- a-Al2O3 slab with 7.2 surface OH per nm², reaction O-H* + Ru(EtCp)2 → O-Ru(EtCp)* + EtCpH (Ru(EtCp)2 = bis(ethylcyclopentadienyl)ruthenium) at a full inhibitor layer of ethanol (bound by EtOH + OH* → C2H5O* + H2O; 5.4 per nm²), less one molecule per cell,, 1.11 nm² surface unit cell, gas-phase pressure of 10 Pa: transition-state theory on optB88-vdW//r2SCAN+rVV10 (remark: not checked against measurements; no saddle was found; one patch of a glass that a learned potential made; the products lie above the transition state; the slab has a lower form; with estimated vibrations) decadic logarithm of the reaction probability per incident molecule at 250 °C -19.7